* Ti8CN4 (#115), Cu in dilute solid solution: DFT-r2SCAN solution energy of Cu 1.81 eV, enthalpy of dissolution per Cu atom at saturation 1.83 eV, volume change per Cu solute atom 11.4 Å³, heat of solution at saturation minus that from the element 0.02 eV